Calculated properties

With r2SCAN meta-GGA, we obtain for the (11-20) surface plane of YTlGeBr₆ (P312) (t_film = 10.8 Å) a valence band maximum below the vacuum level of 6.70 eV.
Calculations on a neutral Zr vacancy (V_Zr) (next to 3 C) in Zr₃InCN (P-3m1) (36-atom supercell, elemental reference states) with r2SCAN+D3(BJ)-ATM yield an E_form of 5.48 eV.
Calculations on a neutral Cu vacancy (V_Cu) in CuZr₂Sb₃ (P-4m2) (simulation box of 24 atoms) with DFT-LDA yield an electronic density of states near the Fermi level (within about 0.4 eV) of 0.557 states/eV per atom.
With r2SCAN+D3(BJ)-ATM, we obtain for a Ta atom occupying a Hf lattice site (Ta_Hf) (site 1 of 3) in Hf₃VS₈ (P2/m) (1 of 6 replaced) an electronic density of states near the Fermi level (within about 0.4 eV) of 0.302 states/eV per atom, a spin polarisation in the vicinity of the Fermi level of 57.24 %, a net magnetic moment of the simulation cell (spin only) of 2.442 μB and a maximum spin magnetic moment on a single atom of 1.325 μB.